crystal & symmetry & case & functional & result \\
\hline
TiNbCo$_6$ & P-6m2, No. 187 & W$_\text{Nb}$ center, 1 in 6 & GGA-PBEsol & DOS within ~0.4 eV of E$_F$ 1.320 states/eV per atom \\
La3Ga6Si5Ge & R3 & - & r²SCAN & DOS within ~0.4 eV of E$_F$ 0.330 states/eV per atom; energy relative to the composition-weighted average of LaGa$_2$Ge$_2$ and LaGa$_2$Si$_2$ in their P-3m1 forms -0.302 meV atom⁻¹ \\
Zr$_3$NbFe$_4$P$_4$ & Pm, No. 6 & - & HSE & DOS within ~0.4 eV of E$_F$ 0.323 states/eV per atom; energy relative to the composition-weighted average of ZrFeP and NbFeP in their Pnma forms -1.576 meV atom⁻¹ \\
Nb2RuPd5 & Pbam & neutral Ru vacancy, 32-atom cell & GGA-PBEsol & DOS within ~0.4 eV of E$_F$ 0.751 states/eV per atom \\